{"compound": "RuPo₂", "space_group": "No. 58", "method": "DFT-HSE06", "calculated smallest valence-to-conduction band separation at the same k-point [eV]": 0.97}
{"compound": "Na₂(N₃)Cl", "space_group": "No. 166", "method": "DFT-HSE06", "calculated smallest valence-to-conduction band separation at the same k-point [eV]": 5.78}
{"compound": "AcZn₃N₃", "space_group": "No. 167", "method": "DFT-HSE06", "calculated smallest valence-to-conduction band separation at the same k-point [eV]": 2.39, "density [g cm⁻³]": 6.67, "E_hull (compound itself excluded from the hull) [meV/atom]": 122}
{"compound": "TlC₂N₃", "space_group": "No. 63", "method": "DFT-HSE06", "calculated smallest valence-to-conduction band separation at the same k-point [eV]": 4.22}
{"compound": "Cs₂Zr₃O₇", "space_group": "No. 113", "method": "DFT-HSE06", "calculated smallest valence-to-conduction band separation at the same k-point [eV]": 5.31}
{"compound": "MgZnGa₄N₄", "space_group": "No. 164", "method": "DFT-HSE06", "calculated smallest valence-to-conduction band separation at the same k-point [eV]": 2.47, "density [g cm⁻³]": 6.05}
{"compound": "BaI₂", "space_group": "No. 129", "method": "DFT-HSE06", "calculated smallest valence-to-conduction band separation at the same k-point [eV]": 4.15, "density [g cm⁻³]": 4.83, "E_hull (compound itself excluded from the hull) [meV/atom]": 62, "experiment": "BaI2 (Pnma): density = 5.1 g/cm³ (298 K)"}
{"compound": "Cu₃Ga₇S₁₂", "space_group": "No. 81", "method": "HSE06+D3", "calculated smallest valence-to-conduction band separation at the same k-point [eV]": 2.22, "density [g cm⁻³]": 4.07, "E_hull (compound itself excluded from the hull) [meV/atom]": 61}
{"compound": "Na₂Te₃", "space_group": "No. 71", "method": "DFT-HSE06", "calculated smallest valence-to-conduction band separation at the same k-point [eV]": 1.25}
{"compound": "Ga₂Se₅", "space_group": "No. 87", "method": "DFT-HSE06", "calculated smallest valence-to-conduction band separation at the same k-point [eV]": 2.36}
{"compound": "BiAlSeCl4", "space_group": "I-4", "method": "DFT-HSE06", "calculated smallest valence-to-conduction band separation at the same k-point [eV]": 3.43}
{"compound": "Pb₂TiGeO₆", "space_group": "No. 107", "method": "DFT-HSE06", "calculated smallest valence-to-conduction band separation at the same k-point [eV]": 3.39, "density [g cm⁻³]": 7.95, "E_hull (compound itself excluded from the hull) [meV/atom]": 68}